DFT results

rev-vdW-DF2 gives Ni(PF$_{3}$)$_{4}$ on the Si-terminated (111) surface of NiSi$_{2}$ a zero-point energy change on adsorption of 0.01 eV, a net Bader charge on the adsorbate of -0.10 e, a work function change on adsorption (one adsorbate per 1.54 nm²) of -0.03 eV and a highest harmonic wavenumber of the adsorbate of 895 cm-1.

rev-vdW-DF2 gives CH3CH2CHCH2 adsorbed on Ir(111) a zero-point energy change on adsorption of 0.03 eV, a net Bader charge on the adsorbate of -0.09 e, a work function change on adsorption (one adsorbate per 1.03 nm²) of -0.60 eV and a highest harmonic wavenumber of the adsorbate of 3013 cm-1.